Calculated properties

Crystal, Symmetry, Method, Result
tetragonal K₅Se₃, "I4/m, No. 87", r2SCAN+rVV10, energy of formation -1.3 eV/atom
tetragonal TaNb₂Mo₂, "I4/mmm, No. 139", r²SCAN, bulk modulus 217 GPa